Task: estimate the DFT (PBEsol) result for tetragonal ordered Zr₀.₅Ti₀.₅TaSi (space group I4mm) (remark: doubtful: it relaxed to a cell whose proportions differ from the given one's by over 8%).
Answer: volume 17 Å³ per atom

Task: estimate the MACE-MPA-0 (machine-learned potential) result for cubic MnAu₂Ga (space group Fm-3m) (uniaxial [110] strain of +2.4%).
Answer: energy relative to the unstrained cell 1.010 meV/atom and uniaxial stress, positive in tension 0.837 GPa

Task: estimate the DFT (r2SCAN) result for monoclinic MgSnSSe (space group C2/m).
Answer: energy of formation -0.9 eV per atom

Q: What does mTASK give for rhombohedral Sr₂AuN (space group R-3m) (same cell size and shape as Ca₂AuN)?
A: The calculated smallest direct gap is 0.813 eV.

Q: What does DFT (PBEsol) give for cubic ordered Cd₀.₇₅Zn₀.₂₅O (space group P-43m) (+1% (110) biaxial strain)?
A: The lowest optical phonon at the zone centre (negative if imaginary) is 73.13 cm⁻¹.

Q: What does MACE-MPA-0 (machine-learned potential) give for cubic Ti₂MoAu (space group Fm-3m) (remark: without LO-TO splitting)?
A: The top optical phonon is 239 cm⁻¹.

Q: What does DFT (r2SCAN) give for rhombohedral Sc₃S₂ (space group R-3m) ([11-20]–[0001] shear strain: +6.75%)?
A: The calculated band gap is 0.0 eV.

Task: estimate the DFT (PBEsol) result for orthorhombic Ca₄Co₂NiPtN₄ (space group Fmmm).
Answer: density of states within about 0.4 eV of the Fermi level 0.578 states/eV per atom, shear modulus (Hill average) 61.17 GPa, Young's modulus (Hill average) 157.0 GPa, highest zone-centre vibration of the computed cell 934.4 cm⁻¹, energy of mixing from Ca2CoNiN2 and Ca2CoPtN2 in the Pmmm structure -9.598 meV/atom and Poisson's ratio (Hill average) 0.283

Task: estimate the MACE-MPA-0 (machine-learned potential) result for cubic Cs₂OsZnC₆N₆ (space group Fm-3m).
Answer: volume 20 Å³ per atom

Q: What does DFT (PBEsol) give for rhombohedral Na₂SnTeO₆ (space group R3) (uniaxial [0001] strain of -2%)?
A: The static permittivity is 8.

Q: What does vdW-DF-cx give for CaN2Cl2 (space group C2/m)?
A: The mean electron mass is 2.77 electron masses.

Q: What does DFT (PBEsol) give for monoclinic Al₃GaGeSb₂Te (space group Cm)?
A: The bulk modulus is 53 GPa.

Task: estimate the PET-MAD-S 1.6 (machine-learned potential) result for wurtzite GaN (space group P6₃mc) (+1% (10-10) biaxial strain).
Answer: energy relative to the unstrained cell 2.883 meV/atom and mean in-plane stress, positive in tension 3.882 GPa

Task: estimate the hybrid DFT (HSE06) result for monoclinic Au₂ZnSiS₂Se₂ (space group C2).
Answer: lowest optical phonon at the zone centre (negative if imaginary) 39.81 cm⁻¹

Task: estimate the DFT (r2SCAN) result for orthorhombic RbKAuAs (space group Ama2) (at a pressure of 1.5 GPa).
Answer: longest distance from Au to its first shell of neighbours 2.499 Å and change in volume -5.979 %

Task: estimate the DFT-LDA result for SnGe2SiO8 (space group Immm).
Answer: calculated band gap 2.3 eV

Task: estimate the DFT (PBEsol) result for hexagonal TiNiIn (space group P-62m).
Answer: bulk modulus 140 GPa

Q: What does DFT (r2SCAN) give for tetragonal Pt₂Ge (space group I4/mmm)?
A: The resistivity from phonons at 300 K (in the basal plane) is 6.980 μΩ cm, the resistivity from phonons at 300 K (along c) is 4.534 μΩ cm, the electron-phonon coupling constant λ is 0.275 and the electrons' mean free path at 300 K is 23.73 nm.

Task: estimate the DFT (PBEsol) result for rhombohedral ordered Cd₀.₄Mg₀.₆S₀.₆Se₀.₄ (space group R3m).
Answer: elastic constant C13 38.40 GPa, elastic constant C33 82.62 GPa, elastic constant C44 14.34 GPa, Poisson's ratio (Hill average) 0.362, longitudinal speed of sound in a polycrystal 4.527 km/s and transverse speed of sound in a polycrystal 2.106 km/s

Task: estimate the hybrid DFT (HSE06) result for rhombohedral SnSb₂Te₄ (space group R-3m) (-1.2% (0001) biaxial strain).
Answer: calculated band gap 0.6 eV

Task: estimate the DFT (PBEsol) result for orthorhombic TiTaGe (space group Pmmn).
Answer: density of states within about 0.2 eV of the Fermi level 0.670 states/eV per atom, shear modulus (Hill average) 61.85 GPa, Young's modulus (Hill average) 164.5 GPa, Drude plasma energy (mean over directions) 3.737 eV, resistivity times mean free path, ρλ (mean over directions) 14.20 10⁻¹⁶ Ω m² and Poisson's ratio (Hill average) 0.330

Task: estimate the BEEF-vdW result for monoclinic PbZn₃TeSe₃ (space group Pm) (remark: doubtful: the result may have an error that comes from the set-up or the analysis; without LO-TO splitting).
Answer: top optical phonon 196 cm⁻¹

Task: estimate the PET-OMat-S (machine-learned potential) result for tetragonal Cu₂HgTiS₄ (space group I-42m).
Answer: lowest optical phonon at the zone centre (negative if imaginary) 47.11 cm⁻¹

Task: estimate the DFT (r2SCAN) result for monoclinic BiO₂ (space group C2/c) (uniaxial [001] strain of +3%) (remark: without LO-TO splitting).
Answer: top optical phonon 663 cm⁻¹

Q: What does DSH give for monoclinic SrGa₂O₄ (space group P2₁) (same cell size and shape as SrAl₂O₄)?
A: The calculated band gap is 6.8 eV.
As measured, unstrained SrGa2O4 (phase not stated) has an optical gap of 4.7 eV (optical absorption).

Task: estimate the HSE03 result for KNaS (space group P63/mmc).
Answer: calculated smallest direct gap 3.066 eV

Task: estimate the DFT (PBEsol) result for hexagonal V₂RhC (space group P6₃/mmc).
Answer: bulk modulus 263 GPa

Task: estimate the r2SCAN+SOC result for Rb4Br2IClF4 (space group Amm2).
Answer: energy of formation -2.0 eV per atom

Task: estimate the hybrid DFT (HSE06) result for orthorhombic NbRuIrCo (space group Pmmm) (+0.8% (001) biaxial strain).
Answer: density of states within about 0.2 eV of the Fermi level 0.470 states/eV per atom, mean Fermi velocity 5.901 10⁵ m/s, energy relative to the unstrained cell 2.844 meV/atom and mean in-plane stress, positive in tension 4.167 GPa

Task: estimate the vdW-DF-cx result for tetragonal LaPtSi (space group I4₁md).
Answer: volume 22 Å³ per atom

Task: estimate the sX-LDA result for monoclinic ordered Ga₀.₇₅Al₀.₂₅As₀.₂₅Sb₀.₇₅ (space group Cm).
Answer: volume 26 Å³ per atom

Task: estimate the DFT (PBEsol) result for orthorhombic NiSi₂P₃ (space group Imm2) (uniaxial [100] strain of +3%) (remark: without LO-TO splitting).
Answer: top optical phonon 499 cm⁻¹